Calculated properties

HSE06 predicts that Ti3Mo3Al2 in R32, no. 155 has a calculated band gap of 0.0 eV. r²SCAN gives nickel replacing copper in stannite-type Cu2CdSnSe4 (1 of 8 replaced) a net spin moment of the cell of 1.074 μB and a largest spin moment on one atom of 0.891 μB. r2SCAN+SOC predicts that I substituting for S (next to 2 Mo and 1 Ta) in a sheet of TaMoS2Se2 (1 in 12) (remark: doubtful) has a work function of 5.6 eV. HSE06 predicts that lead replacing arsenic (site 1 of 2) in Sc4As3Te in P63/mmc, no. 194 (1 of 18 replaced) has a substitution energy of 2.8 eV.